Simulation summary

With r2SCAN meta-GGA, we obtain for the Sc-Hf-Zr compound ScHf2Zr3 [P-62m] a colour parameter L* of 82, an a* value of -1, a CIELAB b* of 3 and a chroma in the CIE L*a*b* colour space of 3. With r2SCAN meta-GGA, we obtain for Ti2Pt9Ge [P4/mmm] a colour parameter L* of 82, an a* value of -1, a CIELAB b* of -2 and a chroma in the CIE L*a*b* colour space of 3. Calculations on Cu2TeSe [R3m] with r2SCAN meta-GGA yield a colour parameter L* of 85, an a* value of 0.00, a CIELAB b* of 60 and a chroma in the CIE L*a*b* colour space of 60. With r2SCAN meta-GGA, we obtain for ScTa2C2 (scandium tantalum carbide) [C2/c] a colour parameter L* of 74, an a* value of 2, a CIELAB b* of 6 and a chroma in the CIE L*a*b* colour space of 6. Calculations on the Sr-Ca-Ag-Zn compound Sr2CaAg4Zn3 [P-4m2] with r2SCAN meta-GGA yield a colour parameter L* of 88, an a* value of 1, a CIELAB b* of 0.00 and a chroma in the CIE L*a*b* colour space of 1. Calculations on VNi15Si4 (vanadium nickel silicide) [P4/mmm] with r2SCAN meta-GGA yield a colour parameter L* of 86, an a* value of -2, a CIELAB b* of 6 and a chroma in the CIE L*a*b* colour space of 6. With r2SCAN meta-GGA, we obtain for the Ca-Rh-Cu compound Ca3Rh2Cu [P4/mmm] a colour parameter L* of 84, an a* value of 0.00, a CIELAB b* of 7 and a chroma in the CIE L*a*b* colour space of 7. With r2SCAN meta-GGA, we obtain for the Ta-Ir-Pd compound TaIrPd [Cmcm] a colour parameter L* of 79, an a* value of 0.00, a CIELAB b* of 2 and a chroma in the CIE L*a*b* colour space of 2. With r2SCAN meta-GGA, we obtain for the Sc-Ni-Cu compound Sc2NiCu [P4/mmm] a colour parameter L* of 68, an a* value of -1, a CIELAB b* of 1 and a chroma in the CIE L*a*b* colour space of 1. With r2SCAN meta-GGA, we obtain for the Er-Hg compound ErHg [Pm-3m] a colour parameter L* of 76, an a* value of 1, a CIELAB b* of -3 and a chroma in the CIE L*a*b* colour space of 4. Calculations on Sr2Ag3Ge (strontium silver germanide) [Pmm2] with r2SCAN meta-GGA yield a colour parameter L* of 76, an a* value of -5, a CIELAB b* of -5 and a chroma in the CIE L*a*b* colour space of 7. Calculations on the Ba-Mg-Ag-Au compound Ba2MgAgAu [P4/nmm] with r2SCAN meta-GGA yield a colour parameter L* of 91, an a* value of -4, a CIELAB b* of 7 and a chroma in the CIE L*a*b* colour space of 8. Calculations on SrNi2BiSb [P21/m] with r2SCAN meta-GGA yield a colour parameter L* of 66, an a* value of 10, a CIELAB b* of 2 and a chroma in the CIE L*a*b* colour space of 10. Calculations on Mg4Ga2Bi [I-4m2] with r2SCAN meta-GGA yield a colour parameter L* of 83, an a* value of 1, a CIELAB b* of -3 and a chroma in the CIE L*a*b* colour space of 4. With r2SCAN meta-GGA, we obtain for the Sc-Ni-Sn compound Sc2Ni2Sn [Cmmm] a colour parameter L* of 75, an a* value of 4, a CIELAB b* of -3 and a chroma in the CIE L*a*b* colour space of 5. With r2SCAN meta-GGA, we obtain for YHgPb2 [P4/mmm] a colour parameter L* of 86, an a* value of 0.00, a CIELAB b* of 4 and a chroma in the CIE L*a*b* colour space of 4.